RuNF2 (space group C2/c) / r2SCAN+rVV10 / density 5.25 g/cm³ / energy above competing phases -104 meV/atom / cohesive energy 4.68 eV/atom
Sn<sub>2</sub>NbLa (space group Cmcm, No. 63) / r2SCAN meta-GGA / density 7.14 g/cm³ / energy above competing phases 66 meV/atom / cohesive energy 4.77 eV/atom / states at Fermi level 0.57 per eV per atom
AgCuO2 (space group C2/m) / r2SCAN meta-GGA / density 7.03 g/cm³ / energy above competing phases 28 meV/atom / cohesive energy 3.59 eV/atom / states at Fermi level 0.15 per eV per atom
1T-TiSe2 (space group P-3m1) / r2SCAN+rVV10 / density 5.17 g/cm³ / energy above competing phases -41 meV/atom / cohesive energy 4.74 eV/atom / states at Fermi level 0.18 per eV per atom [observed: density 5.26 g/cm³ (hexagonal), cohesive energy 4.49 eV per atom (heats of formation)]
OsCsO<sub>4</sub> (space group I4<sub>1</sub>/a, No. 88) / r2SCAN meta-GGA / density 5.00 g/cm³ / energy above competing phases 8 meV/atom / cohesive energy 4.71 eV/atom
Ti<sub>5</sub>As<sub>2</sub> (space group P2<sub>1</sub>/m, No. 11) / r2SCAN+rVV10 / density 5.75 g/cm³ / energy above competing phases 5 meV/atom / cohesive energy 5.23 eV/atom / states at Fermi level 0.67 per eV per atom
Au<sub>4</sub>Mn<sub>3</sub>O<sub>8</sub> (space group P2/m, No. 10) / r2SCAN+U / density 9.82 g/cm³ / states at Fermi level 0.086 per eV per atom
K<sub>2</sub>Hg<sub>2</sub>O<sub>4</sub> (space group Cmmm, No. 65) / r2SCAN meta-GGA / density 6.31 g/cm³ / energy above competing phases 75 meV/atom / cohesive energy 2.54 eV/atom